First-principles data

trigonal RbSn3Sb3 (P3m1) by Boltzmann equation in r²SCAN+rVV10 -> fractional contribution of intermode tunnelling to κph at T = 300 K from the phonon Boltzmann equation in r2SCAN 6.55 %, r2SCAN Boltzmann-equation mean phonon linewidth relative to frequency at 300 K 2.19 %